{"formula": "Hf1 O8 Zr3", "sg": "C222", "xc": "MACE-MPA-0 (machine-learned potential)", "shear modulus (VRH average) [GPa]": 35.00, "isotropic Young's modulus in the Voigt–Reuss–Hill (VRH) scheme [GPa]": 97.69, "Poisson's ratio from the Hill-averaged bulk and shear moduli": 0.396, "polycrystalline P-wave velocity [km/s]": 6.120, "polycrystalline transverse sound velocity [km/s]": 2.541, "Debye temperature ΘD from the average sound velocity [K]": 348.5}
{"formula": "Al1 As1 In3 Sb3", "sg": "Pm", "case": "+3.6% strain along [010], no Poisson relaxation", "xc": "PBE", "mean NN distance [angstrom]": 2.753, "min. As–1NN distance [angstrom]": 2.678, "first-shell As bond distance (max.) [angstrom]": 2.762}
{"formula": "hcp Ir", "sg": "P63/mmc", "case": "-3% biaxial strain in the (0001) plane, other dimensions held", "xc": "PBEsol", "calculated electronic band gap [eV]": 0.0, "observed": "unstrained Ir (phase not stated): band gap = 0 eV (metallic, no gap)"}
{"formula": "Co1 Mn1 Te2", "sg": "P-3m1", "xc": "PET-OMat-S (machine-learned potential)", "single-crystal elastic constant C44 [GPa]": 35.38, "Poisson's ratio from the Hill-averaged bulk and shear moduli": 0.256, "polycrystalline P-wave velocity [km/s]": 3.424, "polycrystalline transverse sound velocity [km/s]": 1.962, "Debye temperature ΘD from the average sound velocity [K]": 239.3}